Relaxed structures from a DFT study of the reaction SiH2Cl2* → SiHCl2* + H* on Si-terminated MnP-type RhSi(011) (axes b < a < c) precovered with 4.4 CH2CHCH2 per nm²

They can include metastable forms and reference structures, such as a clean host or a free molecule. Learned potentials proposed many of the starting structures, and made any amorphous part.

A slab (C21H35Rh48Si48), relaxed in rev-vdW-DF2 with the first 48 atoms held:
152
Lattice="13.2151 0 0 -5.5688 11.9845 0 0 0 27.5" pbc="T T F"
Si 12.645 1.027 6
Si 5.431 1.414 6
Si 7.949 4.023 6
Si 0.735 4.41 6
Si 3.253 7.019 6
Si 9.255 7.406 6
Si -1.443 10.016 6
Si 4.559 10.403 6
Rh 10.353 0.718 6.726
Rh 1.421 2.201 6.726
Rh 5.657 3.714 6.726
Rh 9.94 5.197 6.726
Rh 0.961 6.71 6.726
Rh 5.244 8.194 6.726
Rh -3.735 9.707 6.726
Rh 0.548 11.19 6.726
Rh 3.475 0.243 6.992
Rh 7.711 1.756 6.992
Rh -1.221 3.239 6.992
Rh 3.015 4.752 6.992
Rh 7.298 6.235 6.992
Rh -1.681 7.748 6.992
Rh 2.602 9.231 6.992
Rh 6.838 10.744 6.992
Si 3.701 2.543 7.718
Si 9.702 2.93 7.718
Si -0.995 5.539 7.718
Si 5.006 5.926 7.718
Si 7.524 8.535 7.718
Si 0.31 8.922 7.718
Si 2.828 11.531 7.718
Si -4.386 11.918 7.718
Si 0.161 2.173 8.795
Si 6.162 2.559 8.795
Si 8.68 5.169 8.795
Si 1.466 5.556 8.795
Si 3.984 8.165 8.795
Si -3.23 8.552 8.795
Si -0.712 11.161 8.795
Si 5.289 11.548 8.795
Rh 6.848 0.35 9.521
Rh 11.084 1.863 9.521
Rh 2.152 3.346 9.521
Rh 6.388 4.859 9.521
Rh -2.544 6.343 9.521
Rh 1.692 7.856 9.521
Rh 5.975 9.339 9.521
Rh -3.004 10.852 9.521
Rh 4.234 1.395 9.716
Rh 8.455 2.95 9.743
Rh -0.452 4.418 9.739
Rh 3.745 5.92 9.716
Rh 3.354 10.374 9.703
Rh 7.559 11.917 9.696
Rh 8.048 7.373 9.75
Rh -0.938 8.934 9.856
Si 9.106 0.719 10.444
Si 1.935 1.071 10.433
Si 4.419 3.694 10.449
Si 8.236 9.706 10.443
Si 10.477 4.09 10.464
Si 5.766 7.076 10.481
Si 1.071 10.084 10.528
Si -0.272 6.699 10.584
Si 0.862 3.434 11.643
Si 6.954 3.71 11.62
Si 11.613 0.809 11.68
Si 9.512 6.394 11.66
Si 2.237 6.784 11.652
Si 4.761 9.376 11.678
Si -2.476 9.784 11.668
Si 5.65 0.368 11.754
Rh 6.803 10.565 12.125
Rh 3.302 0.135 12.172
Rh 7.698 1.51 12.19
Rh -1.432 3.156 12.18
Rh 2.971 4.539 12.181
Rh 2.443 9.169 12.209
Rh 0.655 1.127 12.394
Rh 7.192 6.086 12.354
Rh 4.507 7.097 12.424
Rh 8.782 8.593 12.404
Rh 4.122 11.559 12.36
Rh 4.983 2.595 12.478
Rh 9.122 4.053 12.453
Rh -1.752 7.576 12.467
Rh 0.285 5.56 12.641
Rh -0.229 10.055 12.643
Si 2.678 2.245 12.965
Si 5.187 4.909 12.966
Si 6.489 8.359 13.245
Si 9.947 1.872 13.288
Si -2.032 5.254 13.276
Si 0.703 7.916 13.291
Si -4.337 10.926 13.268
Si 1.898 11.311 13.342
H -2.504 10.244 14.322
C 8.928 4.742 14.539
C 7.932 5.797 14.464
C -2.024 8.166 14.534
C -1.67 9.575 14.502
C 1.28 4.77 14.702
H 2.367 4.871 14.66
H 8.325 6.784 14.73
H -0.605 1.409 14.815
H 0.871 3.764 14.805
H -3.087 8.02 14.767
H 8.526 3.782 14.896
C -0.509 10.259 14.858
C 10.327 5.086 14.989
H 7 5.575 14.994
C 0.504 5.874 14.99
H -0.641 11.326 15.036
C 10.437 1.537 15.149
C 1.052 7.265 15.074
H 4.006 8.058 15.096
H 8.194 0.626 15.238
H 2.146 7.251 15.186
H -1.404 7.539 15.178
C 6.138 8.518 15.152
C -4.476 10.98 15.221
C 2.054 11.673 15.248
H 10.258 0.455 15.275
H 5.95 9.597 15.293
H 7.657 11.181 15.334
H -0.505 5.704 15.372
H 0.307 9.779 15.394
C 11.858 1.813 15.509
H 10.803 4.234 15.494
C 4.95 7.716 15.541
H 1.696 1.073 15.594
H -4.285 9.979 15.645
H 3.772 10.343 15.582
H 10.36 5.96 15.659
H 7.032 8.257 15.741
H 1.093 11.911 15.72
H 9.752 2.055 15.843
C 1.883 0.042 15.918
H 0.633 7.844 15.907
C 2.793 10.618 15.993
C 4.931 6.636 16.337
H 4.002 6.1 16.542
C -0.944 2.472 16.598
H 0.116 2.603 16.821
H 5.834 6.27 16.833
C -2.773 11.815 16.873
C 2.365 9.975 17.087
H -2.548 10.808 17.235
H 3.346 0.656 17.328
H 11.562 2.884 17.321
H 1.402 10.212 17.549
H 2.969 9.201 17.562
